| compound | system | method | remark | result |
|---|---|---|---|---|
| cluster of 3 Ag atoms on Cu(100) | lowest flat-lying form | r2SCAN+rVV10 | - | shortest Ag-Ag distance within the cluster 2.73 Å; shortest distance to a surface Cu atom 2.55 Å; net Bader charge on the cluster -0.23 e; net Hirshfeld spin moment on the cluster 0.0 μB; adhesion energy against the free cluster frozen in this shape (positive if bound) 6.38 eV |
| Ag_4 cluster on graphene | lowest flat-lying form | r2SCAN+rVV10 | the flat form may be barely stable, or a saddle | shortest Ag-Ag distance within the cluster 2.59 Å; shortest distance to a surface C atom 3.19 Å; net Bader charge on the cluster 0.06 e; net Hirshfeld spin moment on the cluster 0.0 μB; adhesion energy against the free cluster frozen in this shape (positive if bound) 0.75 eV |
| a 2-atom Ag cluster on TiN(111), with a full layer of O in the places of the next N | lowest flat-lying form | r2SCAN+rVV10 | an idealized termination | shortest Ag-Ag distance within the cluster 2.65 Å; shortest distance to a surface O atom 2.33 Å; net Bader charge on the cluster 0.75 e; net Hirshfeld spin moment on the cluster 0.8 μB; adhesion energy against the free cluster frozen in this shape (positive if bound) 1.08 eV |
| 3-atom Ag cluster on Ru(0001), with a full layer of H in fcc hollows | lowest flat-lying form | r2SCAN+rVV10 | - | shortest Ag-Ag distance within the cluster 2.71 Å; shortest distance to a surface H atom 2.08 Å; net Bader charge on the cluster 0.45 e; net Hirshfeld spin moment on the cluster 0.0 μB; adhesion energy against the free cluster frozen in this shape (positive if bound) 4.09 eV |